Simulation summary

Q: What does r2SCAN+rVV10 with HSE06 band edges give for 1L-ZrSSe/1L-Mo₀.₅W₀.₅Se₂?
A: The conduction band offset of the top layer with respect to the bottom layer is -1.213 eV.